Simulation summary

A neutral As-on-P antisite (site 2 of 3) in Ga6P3AsSb2 (space group Pm) (24-atom cell) was studied in GGA-PBEsol, where its average outward relaxation of the first-neighbor shell around the defect equals 0.059 angstrom and its maximum host-atom displacement Δr$_{max}$ equals 0.072 angstrom.
Within GGA-PBEsol, ZnInGaTe$_4$ (space group C2, #5) is found to have a mean nearest-neighbour (NN) distance of gallium for a coordination number of 4 of 2.641 angstrom.
NiCu$_4$(100) surface (space group C2/m, #12) (3.6 Å film) was studied in DFT-LDA, where its calculated electronic band gap equals 0.00 eV. Experiment gives bulk Cu0.8Ni0.2 (alloy) a band gap of 0 eV (metallic, no gap).
wurtzite AlN (space group P6$_3$mc, #186) was studied in TPSS (remark: doubtful: it includes the strain energy of another functional's geometry), where its E$_{form}$ equals -1.49 eV atom⁻¹. When it is measured, the formation enthalpy is -75 kcal/mol (298 K).
Li incorporated on the Zn sublattice (LiZn) in β′-CuZn (1 in 16) was studied in r²SCAN, where its energy of substitution equals 0.02 eV.
Within GGA-PBEsol, the (0001) surface of C40 NbSi2 (space group P6422) (6.6 Å film) is found to have a density of states N(E) averaged over approximately E$_F$ ± 0.2 eV of 0.889 states/eV per atom.
A 2D sheet of HfS$_2$ was studied in GGA-PBE, where its electron affinity equals 6.02 eV.
O incorporated on the N sublattice (ON) (site 2 of 3) in B$_4$N$_3$P (space group Cm, #8) (1 in 12) was studied in GGA-PBE, where its total spin moment per cell equals 1 μB and its maximum local spin moment equals 0.330 μB.
AcOBr (space group P4/nmm) was studied in GGA-PBEsol, where its total (electronic + ionic) dielectric constant equals 13.5.
A neutral O vacancy in KO3Cl phase II (space group R3m) (45-atom cell, from the pure elements) was studied in SevenNet-0+D3(BJ) (machine-learned potential), where its formation energy equals 0.90 eV.
The (100) surface of In3GaTe2Se2 (space group C2) (12.2 Å film) was studied in GGA-PBEsol (remark: doubtful: the cells may differ in a second way, such as a distortion that only some of them made, so their differences needn't come from the stated change), where its electron affinity equals 4.62 eV.
W incorporated on the In sublattice (WIn) (site 3 of 3) in In$_3$GaO$_6$ (space group R3, #146) (1 in 12) was studied in AM05 (remark: doubtful: the moment doesn't fit the electron count, so bands are partly filled on this k-mesh), where its total spin moment per cell equals 1.296 μB and its maximum local spin moment equals 0.770 μB.
Within MACE-MPA-0 (machine-learned potential), RuCoNi(11-20) surface (space group P3m1, #156) (6.5 Å film) is found to have an E$_{surf}$ of 2.43 J/m^2.
Sn$_2$Si$_3$CGe$_4$(010) surface (space group Imm2, #44) (6.0 Å film) was studied in GGA-PBE, where its mean NN distance equals 2.372 angstrom, its vertical distance between the film's topmost and bottommost nuclei equals 4.836 angstrom and its minimum distance between any two atoms equals 1.962 angstrom.
A neutral F vacancy in cubic RbCdF3 (space group Pm-3m) (40-atom cell) was studied in r²SCAN, where its average outward relaxation of the first-neighbor shell around the defect equals -0.152 angstrom and its maximum host-atom displacement Δr$_{max}$ equals 0.152 angstrom.
Within GGA-PBEsol, a neutral lattice vacancy (VNb) in Nb (space group I4/mmm, #139) (under +1.5% of biaxial strain in the (001) plane, 32-atom cell) is found to have an average outward relaxation of the first-neighbor shell around the defect of -0.037 angstrom and a maximum host-atom displacement Δr$_{max}$ of 0.133 angstrom.